formula, space group, functional, result
MgH2F4, P21/c, rev-vdW-DF2, crystallographic density Dx 2.49 g/cm3
monoclinic Au1 Cs1 S2 Te1, C2/c, r²SCAN+rVV10, crystallographic density Dx 5.54 g/cm3; energy relative to the most stable decomposition products 27 meV per atom; cohesive energy per atom 3.21 eV/atom